Crystal; Symmetry; Case; Functional; Result
ScPdGa(0 0 1) slab; Pnma; 15.0 Å film; r2SCAN; WF 4.49 eV
CuHfNS(11-20) slab; R-3m; 9.0 Å film; r2SCAN; conduction band minimum below the vacuum level 4.06 eV
Sc6Sb2P; P-62m; -; PBEsol; "mean density of states in a window of roughly ±0.4 eV centred on EF 1.211 states/eV per atom; G_VRH 56.29 GPa; Young's modulus E in the Hill approximation 139.4 GPa; C11 162.4 GPa; C12 54.09 GPa; C13 55.79 GPa"
LaNiO3(0 1 0) slab; C2/c; 8.2 Å film; HSE06; magnetic moment per atom 0.20 Bohr magnetons per atom
ZrPdSi; Pnma; Sn substituting for Pd, 1 in 8; PBEsol; substitution energy E_sub 2.50 eV
BaCaAg2As2; P-3m1; -; PBEsol+D3(BJ); enthalpy of formation -0.80 eV per atom
VCo3Ga2; P4/mmm; -; PBEsol+DMFT; "largest persistent d-electron local moment in the paramagnet 0.362 μ_B; max. d-shell μ_inst 1.900 μ_B; mass enhancement m*/m 1.478"
IrNiSi4(11-20) slab; R-3m; 3.9 Å film; rev-vdW-DF2; computed band-gap energy 0.00 eV